{"formula": "HgTlCl", "sg": "P4/nmm", "case": "(100) surface, 6.5 Å film", "xc": "r2SCAN meta-GGA", "surface energy γ [J m-2]": 0.2}
{"formula": "TiNbVSn", "sg": "F-43m", "case": "(110) surface, 6.8 Å film", "xc": "r2SCAN meta-GGA", "remark": "doubtful", "surface energy γ [J m-2]": 1.8}
{"formula": "Mg4 Sc1 Zn5(101) surface", "sg": "No. 123", "case": "12.8 Å thick film", "xc": "HISS", "remark": "doubtful: it includes the strain energy of another functional's geometry", "surface energy γ [J m-2]": 1.1}
{"formula": "Al6 Fe1 Ge2(10-10) surface", "sg": "No. 189", "case": "5.8 Å thick film", "xc": "r2SCAN+rVV10", "surface energy γ [J m-2]": 0.9}
{"formula": "Co5 Se8(001) surface", "sg": "No. 216", "case": "14.5 Å thick film", "xc": "r2SCAN+rVV10", "surface energy γ [J m-2]": 0.6}
{"formula": "As2 S1 Sc6(110) surface", "sg": "No. 12", "case": "10.6 Å thick film", "xc": "PET-OMat-S (machine-learned potential)", "surface energy γ [J m-2]": 1.3}
{"formula": "Ta1 W6(001) surface", "sg": "No. 139", "case": "11.1 Å thick film", "xc": "r2SCAN+SOC", "surface energy γ [J m-2]": 4.6}
{"formula": "Hf5 Nb1 Rh4(110) surface", "sg": "No. 123", "case": "4.7 Å thick film", "xc": "HSE06 hybrid DFT", "remark": "doubtful: it includes the strain energy of another functional's geometry", "surface energy γ [J m-2]": 1.7}
{"formula": "Cd3 Mg2 Te5(11-20) surface", "sg": "No. 160", "case": "4.6 Å thick film", "xc": "r2SCAN meta-GGA", "surface energy γ [J m-2]": 0.3}
{"formula": "Co1 Y2 Zn1(110) surface", "sg": "No. 123", "case": "9.6 Å thick film", "xc": "r2SCAN meta-GGA", "remark": "doubtful: it includes the strain energy of another functional's geometry", "surface energy γ [J m-2]": 1.3}
{"formula": "LaNiSnSi", "sg": "Cmcm", "case": "(001) surface, 6.5 Å film", "xc": "DFT (PBEsol)", "surface energy γ [J m-2]": 1.2}
{"formula": "Ir5 Pt1(010) surface", "sg": "No. 65", "case": "17.3 Å thick film", "xc": "vdW-DF-cx", "remark": "doubtful: it includes the strain energy of another functional's geometry", "surface energy γ [J m-2]": 4.1}
{"formula": "Rh1 W1(101) surface", "sg": "No. 123", "case": "11.2 Å thick film", "xc": "r2SCAN meta-GGA", "surface energy γ [J m-2]": 2.8}
{"formula": "Mn3 Ni2(110) surface", "sg": "No. 123", "case": "7.8 Å thick film", "xc": "AM05", "remark": "doubtful: it includes the strain energy of another functional's geometry", "surface energy γ [J m-2]": 2.2}
{"formula": "Mo1 V5(100) surface", "sg": "No. 65", "case": "8.5 Å thick film", "xc": "PET-MAD-S 1.6 (machine-learned potential)", "surface energy γ [J m-2]": 2.8}
{"formula": "RuPt2Au", "sg": "R-3m", "case": "(11-20) surface, 5.5 Å film", "xc": "r2SCAN meta-GGA", "surface energy γ [J m-2]": 2.0}
{"formula": "Ir3 La1 Mg3 Y2(010) surface", "sg": "No. 38", "case": "18.8 Å thick film", "xc": "r2SCAN+SOC", "remark": "doubtful: it includes the strain energy of another functional's geometry", "surface energy γ [J m-2]": 1.3}
{"formula": "In1 Ni8 Sn2(001) surface", "sg": "No. 71", "case": "5.5 Å thick film", "xc": "DFT (PBEsol)", "surface energy γ [J m-2]": 2.1}
{"formula": "La1 Si1 Zn1(110) surface", "sg": "No. 109", "case": "4.5 Å thick film", "xc": "HSE06 hybrid DFT", "remark": "doubtful: it includes the strain energy of another functional's geometry", "surface energy γ [J m-2]": 1.2}
{"formula": "Mo6Ni7", "sg": "R-3m", "case": "(10-11) surface, 8.0 Å film", "xc": "HSEsol", "remark": "doubtful: it includes the strain energy of another functional's geometry", "surface energy γ [J m-2]": 3.1}
{"formula": "HZO(110) surface", "sg": "No. 141", "case": "7.1 Å thick film", "xc": "PET-MAD-S 1.6 (machine-learned potential)", "surface energy γ [J m-2]": 1.4}
{"formula": "Rb2 Te5(110) surface", "sg": "No. 12", "case": "13.5 Å thick film", "xc": "HSE06 hybrid DFT", "surface energy γ [J m-2]": 0.1}
{"formula": "As3 Ga1 In2(110) surface", "sg": "No. 20", "case": "5.7 Å thick film", "xc": "r2SCAN-L", "remark": "doubtful: it includes the strain energy of another functional's geometry", "surface energy γ [J m-2]": 0.7}
{"formula": "La2 Pd2 Pt1(001) surface", "sg": "No. 71", "case": "8.0 Å thick film", "xc": "r2SCAN meta-GGA", "surface energy γ [J m-2]": 1.4}